DFT results

With PBE+D4, we obtain for a (110)-oriented surface of sinoite (Si2N2O) (t_film = 4.7 Å) an electron affinity of 3.4 eV.

With r2SCAN, we obtain for a (100)-oriented surface of MoTaN in P4/nmm (t_film = 6.2 Å) a density of states within about 0.2 eV of the Fermi level of 0.643 states/eV per atom.

Calculations on Te substituting for Se (site 3 of 3) in W2SSe3 in P-6m2 (1 in 18) with r2SCAN+D3(BJ) yield a lattice constant a of 3.273 Å, a lattice constant c of 25.98 Å, a mean distance from the doped site to its 3 nearest neighbours of 2.698 Å and a change in volume per atom of 1.153 %.

With LDA, we obtain for a neutral chlorine-on-arsenic antisite (Cl(As)) in Ca3AsCl3 in Pm-3m (relative to the pure elements, supercell of 28 atoms) a formation energy of 0.7 eV.

Calculations on ordered Sr0.5Ca0.5MoO4 in I-4 with SevenNet-l3i5 (machine-learned potential) yield an elastic constant C44 of 25.36 GPa, a highest zone-centre vibration of the computed cell of 846.4 cm⁻¹, a Poisson's ratio (Hill average) of 0.314, a longitudinal speed of sound in a polycrystal of 4.909 km/s, a transverse speed of sound in a polycrystal of 2.558 km/s and an elastic Debye temperature of 349.9 K.

In experiments on bulk InAu (phase not stated), the band gap is 0 eV (a metal, no gap). With PBE, we obtain for a (110)-oriented surface of InAu in P4/mmm (t_film = 13.4 Å) a calculated band gap of 0.0 eV.

When bulk BP (F-43m) is measured, the band gap is 2.1 eV. Calculations on a sheet of BP in P63/mmc (1 layer) with rSCAN yield a calculated band gap of 1.1 eV.

Calculations on a (11-20)-oriented surface of ordered Hf0.25Zr0.75 in P-6m2 (t_film = 6.4 Å) with PBEsol yield a surface energy of 1.9 J/m².

Calculations on the (11-20) surface of GaAlN2 in P3m1 (6.3 Å film) with PBEsol+D3(BJ) (remark: doubtful: it includes the strain energy of another functional's geometry) yield a surface energy of 2.5 J/m².

With PBEsol, we obtain for a (010)-oriented surface of TiGe2 in Immm (t_film = 3.5 Å) a surface energy of 1.3 J/m².

With MACE-MPA-0 (machine-learned potential), we obtain for a (110)-oriented surface of CuAgCo in I4mm (t_film = 3.7 Å) a surface energy of 1.2 J/m².

Calculations on NiCo3H4 in Pm-3m with vdW-DF-cx (remark: doubtful: it includes the strain energy of another functional's geometry) yield a formation energy of 0.0 eV per atom.

With optB88-vdW, we obtain for a (010)-oriented surface of ordered Hf0.5Ti0.5Si in P2_1/m (t_film = 7.4 Å) a work function of 3.9 eV.

Calculations on the neutral silicon vacancy (V(Si)) in Si4Ge3C in P-43m (32-atom supercell) with LDA yield a largest shift of a host atom of 0.408 Å.

Calculations on the neutral selenium vacancy (V(Se)) (next to 3 Mo) in ordered W0.5Mo0.5Se2 in P-6m2 (relative to the pure elements, supercell of 24 atoms) with SevenNet-0+D3(BJ) (machine-learned potential) yield a formation energy of 3.0 eV.

With PET-MAD-S 1.6+D3(BJ) (machine-learned potential), we obtain for a (010)-oriented surface of CaC2-II (t_film = 6.1 Å) a surface energy of 1.1 J/m².

With TPSS, we obtain for a (001)-oriented surface of monoclinic GaInO3 in C2/m (t_film = 11.8 Å) (remark: doubtful: it includes the strain energy of another functional's geometry) a surface energy of 1.4 J/m².

Calculations on a (11-20)-oriented surface of BiNaTe2 in R3m (t_film = 10.5 Å) with r2SCAN (remark: doubtful: it includes the strain energy of another functional's geometry) yield a surface energy of 0.1 J/m².

With PBEsol, we obtain for PdPtIr2Si4 in Pm a density of states within about 0.4 eV of the Fermi level of 0.190 states/eV per atom.

With PBEsol, we obtain for B1 NbC a density of states within about 0.2 eV of the Fermi level of 0.359 states/eV per atom and a mean Fermi velocity of 8.203 10⁵ m/s.

Calculations on a carbon dopant on a nitrogen site (C(N)) in ordered MgSn0.5Si0.5N2 in I-4 (1 out of 20) with BLYP yield a calculated widest gap near the Fermi level of 1.252 eV and a calculated gap between filled and empty levels of 0.558 eV.

In experiments on MgO (Fm-3m), the ionisation energy is 6.7 eV (MIES). With r2SCAN+D4, we obtain for a (110)-oriented surface of B3 MgO (t_film = 6.5 Å) an ionization potential of 5.8 eV.

Calculations on a (10-10)-oriented surface of PdFe in R-3m (t_film = 3.9 Å) with PBEsol yield a density of states within about 0.2 eV of the Fermi level of 0.889 states/eV per atom, a spin polarisation near the Fermi level of -63.13 % and a largest spin moment on one atom of 3.173 μB.

Calculations on a gallium dopant on a tungsten site (Ga(W)) in 2H-WS2 (biaxial ε∥ = +4.5% on (0001), doping level 1/8) with optB88-vdW (remark: doubtful) yield a net spin moment of the cell of 0.087 μB and a largest spin moment on one atom of 0.017 μB.